Calculated properties

InGaZnO4 with an amorphous structure, O vacancy holding one H (charge 0; as H on metal; the missing O was bonded to 2 In and 1 Ga; nearest metals Ga at 2.1 Å, Ga at 2.3 Å, In at 2.5 Å, In at 2.7 Å and In at 3.4 Å) by r2SCAN (remark: not checked against measurements; a learned potential made the glass; it may ionize in a larger cell; this form is never the stable one in HSE06) → standard deviation of the whole ESR pattern from In, Ga and H hyperfine splittings 677.9 mT, standard deviation of the whole ESR pattern from In, Ga and H hyperfine splittings (without the nucleus that adds most) 34.9 mT, participation ratio of the spin (as a share of a cell of about 170 atoms) 0.034